DFT results

1. Pb6SnSe7 [No. 12], neutral lead-on-selenium antisite defect (site 2 of 4), 42-atom cell, from the pure elements: PET-OMAD-S (machine-learned potential) defect formation enthalpy ΔH_f 2.24 eV
2. Au2Ag [No. 62], neutral gold-on-silver antisite defect, 24-atom cell, Au-rich: r2SCAN defect formation enthalpy ΔH_f -0.05 eV
3. CuAsSe2 [No. 62], neutral native copper interstitial, 32-atom cell, from the pure elements: r2SCAN+D3(BJ) defect formation enthalpy ΔH_f 0.82 eV
4. BaTeI [No. 12], neutral iodine monovacancy, 30-atom cell, from the pure elements: r2SCAN+SOC (remark: doubtful: it includes the strain energy of another functional's geometry) defect formation enthalpy ΔH_f 2.88 eV
5. SnSi6C [No. 1], neutral carbon monovacancy, 32-atom cell, from the pure elements: optPBE-vdW defect formation enthalpy ΔH_f -0.70 eV
6. HfZr2PtTe8 [No. 156], neutral zirconium monovacancy (site 1 of 2), 36-atom cell, from the pure elements: optB88-vdW (remark: doubtful: it includes the strain energy of another functional's geometry) defect formation enthalpy ΔH_f 4.34 eV
7. Pb7SeTe6 [No. 2], neutral lead monovacancy (site 1 of 4), 28-atom cell, from the pure elements: WC (remark: doubtful) defect formation enthalpy ΔH_f 2.04 eV
8. ScAl4N5 [No. 119], neutral aluminum monovacancy (site 1 of 2), 50-atom cell, from the pure elements: r2SCAN defect formation enthalpy ΔH_f 9.19 eV